{"compound": "silicon (100)-(2×1) with a single hydrogen on each dimer atom, after 1.7 H per nm² are replaced by bromine", "system": "periodic surface cell, 1.18 nm² in area", "method": "r2SCAN+rVV10", "remark": "from a provisional projection", "⟨ICOHP⟩ of intact Si–Si back bonds, before modification, surface Si sites taking up 1 added Br [eV]": -5.35, "back-bond strength as mean ICOHP after modification, intact Si–Si bonds of surface Si bonded to 1 added Br [eV]": -5.34}